Calculated properties

C substituting for Al in wurtzite aluminum nitride (charge -2, spin 1/2, about Cs symmetry, nucleus: Al with 4 N at 1.89 to 1.98 Å and 1 C at 2.13 Å, 2.13 Å from the atom with the most spin, mean of 2 alike) was studied in HSE06 (remark: this charge is never the stable one; the isotropic part lacks core polarization), where its smallest-magnitude principal value of the ²⁷Al hyperfine tensor equals -7.26 MHz, its intermediate-magnitude principal value of the ²⁷Al hyperfine tensor equals -13.6 MHz and its principal ²⁷Al hyperfine coupling of largest magnitude equals -14.3 MHz.